Calculated properties

Compound  Space group  Theory  Result
LaCuAuIn  F-43m, No. 216  r2SCAN meta-GGA  unscreened plasma energy of free electrons 4.50 eV; lowest plasmon 12.05 eV; plasmonic quality −ε1/ε2 at 633 nm 0.93; sunlight absorbed by an opaque piece 35 %; daylight through a 10 nm film 40 %; mean interband ε2 from 800 to 2500 nm 52
Dy5Au2Bi  I4/mcm, No. 140  r2SCAN meta-GGA  unscreened plasma energy of free electrons 2.27 eV; least unscreened plasma energy over polarisations 2.09 eV; lowest plasmon 13.41 eV; plasmonic quality −ε1/ε2 at 633 nm 0.18; sunlight absorbed by an opaque piece 47 %; daylight through a 10 nm film 39 %
Pd3Se  Immm, No. 71  r2SCAN meta-GGA  unscreened plasma energy of free electrons 5.31 eV; least unscreened plasma energy over polarisations 4.47 eV; lowest plasmon 16.95 eV; plasmonic quality −ε1/ε2 at 633 nm 0.00; sunlight absorbed by an opaque piece 39 %; daylight through a 10 nm film 21 %
Ba2Ga3Sn  Fmmm, No. 69  r2SCAN meta-GGA  unscreened plasma energy of free electrons 1.64 eV; least unscreened plasma energy over polarisations 1.29 eV; lowest plasmon 10.60 eV; sunlight absorbed by an opaque piece 55 %; daylight through a 10 nm film 35 %; width of hyperbolic range 0.00 eV
Nb2W2Mo3  C2/m  r2SCAN meta-GGA  unscreened plasma energy of free electrons 6.91 eV; least unscreened plasma energy over polarisations 6.59 eV; lowest plasmon 10.94 eV; plasmonic quality −ε1/ε2 at 633 nm 0.10; sunlight absorbed by an opaque piece 34 %; daylight through a 10 nm film 17 %
Cu2Au3Al  Cmmm, No. 65  r2SCAN meta-GGA  unscreened plasma energy of free electrons 7.67 eV; least unscreened plasma energy over polarisations 7.47 eV; plasmonic quality −ε1/ε2 at 633 nm 2.4; sunlight absorbed by an opaque piece 20 %; daylight through a 10 nm film 45 %; width of hyperbolic range 0.00 eV
NiRhPt2  P4/mmm, No. 123  r2SCAN meta-GGA  unscreened plasma energy of free electrons 6.97 eV; least unscreened plasma energy over polarisations 6.77 eV; plasmonic quality −ε1/ε2 at 633 nm 0.91; sunlight absorbed by an opaque piece 21 %; daylight through a 10 nm film 15 %; width of hyperbolic range 0.00 eV
Mg5InAl  C2/c, No. 15  r2SCAN meta-GGA  unscreened plasma energy of free electrons 6.11 eV; least unscreened plasma energy over polarisations 5.64 eV; lowest plasmon 11.73 eV; plasmonic quality −ε1/ε2 at 633 nm 1.6; sunlight absorbed by an opaque piece 17 %; daylight through a 10 nm film 15 %
cubic Laves phase NpIr2  -  r2SCAN meta-GGA  unscreened plasma energy of free electrons 3.70 eV; lowest plasmon 14.58 eV; plasmonic quality −ε1/ε2 at 633 nm 0.21; sunlight absorbed by an opaque piece 35 %; daylight through a 10 nm film 14 %; mean interband ε2 from 800 to 2500 nm 58
UCuAsN  P4/nmm, No. 129  r2SCAN meta-GGA  unscreened plasma energy of free electrons 1.59 eV; least unscreened plasma energy over polarisations 1.53 eV; lowest plasmon 16.81 eV; sunlight absorbed by an opaque piece 51 %; daylight through a 10 nm film 27 %; width of hyperbolic range 0.00 eV
Pd5CuZn2  Pbam, No. 55  r2SCAN meta-GGA  unscreened plasma energy of free electrons 4.09 eV; least unscreened plasma energy over polarisations 3.38 eV; plasmonic quality −ε1/ε2 at 633 nm 0.37; sunlight absorbed by an opaque piece 35 %; daylight through a 10 nm film 26 %; width of hyperbolic range 0.00 eV
Sr3Rh7Zn2  R-3m  r2SCAN meta-GGA  unscreened plasma energy of free electrons 3.11 eV; least unscreened plasma energy over polarisations 1.85 eV; lowest plasmon 21.69 eV; plasmonic quality −ε1/ε2 at 633 nm 0.52; sunlight absorbed by an opaque piece 33 %; daylight through a 10 nm film 22 %
TaWTe4  Pmn21, No. 31  r2SCAN+rVV10  unscreened plasma energy of free electrons 2.39 eV; least unscreened plasma energy over polarisations 1.30 eV; lowest plasmon 19.07 eV; sunlight absorbed by an opaque piece 60 %; daylight through a 10 nm film 42 %; width of hyperbolic range 0.00 eV
YSc2In  I-4m2, No. 119  r2SCAN meta-GGA  unscreened plasma energy of free electrons 2.13 eV; least unscreened plasma energy over polarisations 1.96 eV; lowest plasmon 12.77 eV; plasmonic quality −ε1/ε2 at 633 nm 0.18; sunlight absorbed by an opaque piece 45 %; daylight through a 10 nm film 29 %
La2PdAu3In4  P-4m2, No. 115  r2SCAN meta-GGA  unscreened plasma energy of free electrons 4.43 eV; least unscreened plasma energy over polarisations 3.82 eV; lowest plasmon 10.62 eV; plasmonic quality −ε1/ε2 at 633 nm 0.58; sunlight absorbed by an opaque piece 39 %; daylight through a 10 nm film 39 %
CuSc5Se4  I4/m, No. 87  r2SCAN meta-GGA  unscreened plasma energy of free electrons 1.96 eV; least unscreened plasma energy over polarisations 1.62 eV; lowest plasmon 11.41 eV; plasmonic quality −ε1/ε2 at 633 nm 0.05; sunlight absorbed by an opaque piece 54 %; daylight through a 10 nm film 50 %
La4Sb3N2  C2/m, No. 12  r2SCAN+rVV10  unscreened plasma energy of free electrons 1.89 eV; least unscreened plasma energy over polarisations 1.14 eV; lowest plasmon 12.01 eV; sunlight absorbed by an opaque piece 68 %; daylight through a 10 nm film 49 %; width of hyperbolic range 0.18 eV
IrCuZn4  Cmcm, No. 63  r2SCAN meta-GGA  unscreened plasma energy of free electrons 4.67 eV; least unscreened plasma energy over polarisations 3.78 eV; lowest plasmon 14.82 eV; plasmonic quality −ε1/ε2 at 633 nm 0.02; sunlight absorbed by an opaque piece 43 %; daylight through a 10 nm film 24 %
LaPtGa2Al4  P4/mmm  r2SCAN meta-GGA  unscreened plasma energy of free electrons 4.19 eV; least unscreened plasma energy over polarisations 3.65 eV; lowest plasmon 14.83 eV; sunlight absorbed by an opaque piece 43 %; daylight through a 10 nm film 23 %; width of hyperbolic range 0.00 eV
TiTaSi2As2  P4mm, No. 99  r2SCAN meta-GGA  unscreened plasma energy of free electrons 3.64 eV; least unscreened plasma energy over polarisations 2.07 eV; lowest plasmon 20.23 eV; sunlight absorbed by an opaque piece 51 %; daylight through a 10 nm film 20 %; width of hyperbolic range 0.00 eV
Y5Sb4P  I4/mmm, No. 139  r2SCAN+rVV10  unscreened plasma energy of free electrons 1.90 eV; lowest plasmon 15.22 eV; sunlight absorbed by an opaque piece 61 %; daylight through a 10 nm film 37 %; width of hyperbolic range 0.00 eV; mean interband ε2 from 800 to 2500 nm 8.5
Ni10GaB3  Fm-3m, No. 225  r2SCAN meta-GGA  unscreened plasma energy of free electrons 2.42 eV; lowest plasmon 12.95 eV; plasmonic quality −ε1/ε2 at 633 nm 0.19; sunlight absorbed by an opaque piece 39 %; daylight through a 10 nm film 25 %; mean interband ε2 from 800 to 2500 nm 54
BaAu6Ga2Ge2  P-1, No. 2  r2SCAN meta-GGA  unscreened plasma energy of free electrons 3.98 eV; least unscreened plasma energy over polarisations 3.21 eV; lowest plasmon 10.65 eV; plasmonic quality −ε1/ε2 at 633 nm 0.34; sunlight absorbed by an opaque piece 39 %; daylight through a 10 nm film 26 %
Pd5CuAl4  P4/mmm  r2SCAN meta-GGA  unscreened plasma energy of free electrons 6.99 eV; least unscreened plasma energy over polarisations 6.00 eV; lowest plasmon 17.24 eV; plasmonic quality −ε1/ε2 at 633 nm 1.4; sunlight absorbed by an opaque piece 29 %; daylight through a 10 nm film 49 %